Computed values

ωB97X-D3(BJ) predicts that gaseous CH2FCF3⁺ (doublet, cation of: 1,1,1,2-tetrafluoroethane) has a minimum Hirshfeld charge on a single F atom of 0.05 e, a maximum F partial atomic charge (Hirshfeld) of 0.06 e, a net Hirshfeld charge on the CH2 fragment of 0.43 e, a Hirshfeld partial atomic charge on the carbon without a bonded hydrogen neighbour of 0.35 e, a minimum Hirshfeld spin population on any F atom of 0.09 and a maximum Hirshfeld atomic spin population for F of 0.14.
ωB97X-D3(BJ) predicts that gaseous c-C3F6O⁺ (doublet, rearranged, cation of: hexafluoropropylene oxide) has a minimum Hirshfeld charge on a single F atom of -0.05 e, a maximum F partial atomic charge (Hirshfeld) of 0.10 e, a minimum Hirshfeld charge on a single C atom of 0.17 e, a maximum C partial atomic charge (Hirshfeld) of 0.47 e, an O partial atomic charge (Hirshfeld) of -0.02 e and a minimum Hirshfeld spin population on any F atom of 0.00.
ωB97X-D3(BJ) predicts that gaseous CHF=CF⁺ (singlet, cation of: 1,2-difluorovinyl radical) (remark: a ground state's spin is unsure) has a minimum Hirshfeld charge on a single F atom of 0.06 e, a maximum F partial atomic charge (Hirshfeld) of 0.20 e, a Hirshfeld partial atomic charge on the carbon without a bonded hydrogen neighbour of 0.40 e and a net Hirshfeld charge on the CH fragment of 0.34 e.